First-principles data

rhombohedral Ba₂O₆ThTi (space group No. 148) | r²SCAN | energy of formation: -3.48 eV/atom
tetragonal PbTiW (space group No. 129) | r²SCAN | energy of formation: 0.04 eV/atom
orthorhombic MoN₆Sc₂Zr₃ (space group No. 65) | PBEsol | energy of formation: -1.73 eV/atom
tetragonal La₅N₄O (space group No. 87) | PBEsol | energy of formation: -1.74 eV/atom
monoclinic Ca₁₀F₂O₂₄P₅V (space group No. 6) | r²SCAN | energy of formation: -3.25 eV/atom
Sr2CdTeO6 (space group P21/c) | r²SCAN | energy of formation: -2.17 eV/atom
marcasite iron disulphide | r²SCAN | energy of formation: -0.52 eV/atom; vs experimental value: formation enthalpy = -169.4 kJ/mol (marcasite, 298 K)
tetragonal LaRu₃Ta₂ (space group No. 123) | PBEsol | energy of formation: -0.30 eV/atom